Computed values

Calculations on lithium substituting for cerium in fluorite ceria with HSE06 yield a closest lithium–oxygen distance, charge state +3 of 1.94 Å, an off-centre displacement of the Li atom at charge +3 of 0.82 Å, a closest lithium–oxygen distance, charge state +1 of 1.98 Å, an off-centre displacement of the Li atom at charge +1 of 0.80 Å, a closest lithium–oxygen distance, charge state 0 of 1.99 Å and an off-centre displacement of the Li atom at charge 0 of 0.58 Å.
With r2SCAN, we obtain for lithium substituting for lanthanum in hexagonal lanthanum oxide in P-3m1 (remark: this charge state isn't settled) a closest lithium–oxygen distance, charge state +1 of 1.98 Å and an off-centre displacement of the Li atom at charge +1 of 0.68 Å.